First-principles data

| compound | space group | system | method | remark | result |
|---|---|---|---|---|---|
| rhombohedral BaTiO₃ | R3m | Co atom occupying a Ti lattice site (CoTi), 1 in every 9 substituted | DFT-r2SCAN | - | net spin magnetization integrated over the cell 5 μB; highest spin magnetic moment among all atomic sites 3.108 μB |
| P₂Se | P2₁/m | Sb atom occupying a Se lattice site (SbSe), 1 in every 8 substituted | r2SCAN+rVV10 | - | net spin magnetization integrated over the cell 0.931 μB; highest spin magnetic moment among all atomic sites 0.229 μB |
| BeLa₃CrS₇ | P6₃ | neutral O interstitial defect (Oᵢ), periodic cell with 24 atoms | LDA+U+SOC | not the ground state | net spin magnetization integrated over the cell 5.999 μB; highest spin magnetic moment among all atomic sites 3.152 μB; maximum magnitude of the site-projected orbital moment 0.020 μB |
| SbTe | P-3m1 | Mn atom occupying a Sb lattice site (MnSb) (site 1 of 3), 1 in every 18 substituted | vdW-DF2 | doubtful: the moment doesn't fit the electron count, so bands are partly filled on this k-mesh | net spin magnetization integrated over the cell 4.222 μB; highest spin magnetic moment among all atomic sites 3.890 μB |
| TiO2-II | Pbcn | Ir substituting for Ti, 1 in 8 | HLE17 | - | net spin magnetization integrated over the cell 1 μB; highest spin magnetic moment among all atomic sites 0.604 μB |
| Sc₂FePt | Fm-3m | Al atom occupying a Fe lattice site (AlFe), 1 in every 8 substituted | vdW-DF2 | doubtful | net spin magnetization integrated over the cell 3.424 μB |
| TiTaNb₂Co₈ | P-4m2 | Sc atom occupying a Nb lattice site (ScNb), 1 in every 4 substituted | MS0 | doubtful | net spin magnetization integrated over the cell 18.01 μB |
| CuHgF₅ | C2/m | Cd atom occupying a Hg lattice site (CdHg), 1 in every 4 substituted | r2SCAN+D3(BJ)-ATM | - | net spin magnetization integrated over the cell 0.000 μB; highest spin magnetic moment among all atomic sites 1.161 μB |